Task: estimate the HSE06 result for the (100) face of BaRh₂Zn₂ [I4/mmm] (6.7 Å slab).
Answer: calculated E_gap 0.00 eV

Task: estimate the HSE06 result for the (100) surface of Ba4Sr4Ca5 [I4/m] (14.8 Å film).
Answer: calculated E_gap 0.00 eV

Task: estimate the vdW-DF result for MnFe₂PdNi₂ [P4mm].
Answer: calculated E_gap 0.00 eV

Task: estimate the PBEsol+DMFT result for the (100) face of CaNi₂O₅ [Pmmn] (8.9 Å slab).
Answer: calculated E_gap 0.00 eV

Q: What does r2SCAN give for the (101) face of ZrTi₄Co [P4/mmm] (11.4 Å slab)?
A: The calculated E_gap is 0.00 eV.

Q: What does B1WC give for Be₃ZnSeTe₃ [Pmm2]?
A: The calculated E_gap is 2.25 eV.

Task: estimate the PBEsol+D3(BJ) result for SnAs [P63/mmc].
Answer: calculated E_gap 0.00 eV

Task: estimate the LDA result for a sheet of CaMgP2Se6 [R3] (1 layer).
Answer: calculated E_gap 2.07 eV

Q: What does HSE06 give for a (100) film of Ca2Cu2Ga (about 8 Å thick)?
A: The calculated E_gap is 0.00 eV.

Task: estimate the BEEF-vdW result for the (101) surface of PdFeOTe [P4/nmm] (3.5 Å film).
Answer: calculated E_gap 0.00 eV

Q: What does HSE06 give for YSc₂Cu [Cmcm]?
A: The calculated E_gap is 0.00 eV.

Q: What does rVV10 give for a sheet of AgInP2Se6 [P-31c] (1 layer)?
A: The calculated E_gap is 0.75 eV.